Task: estimate the HSE06 result for the I_As defect in ordered In0.25Al0.75As (P-43m) (an ordered alloy).
Answer: nearest-neighbour I–Al distance, charge state +2 2.85 Å, I displacement from the ideal lattice site, charge state +2 0.02 Å, nearest-neighbour I–Al distance, charge state 0 2.80 Å and I displacement from the ideal lattice site, charge state 0 0.21 Å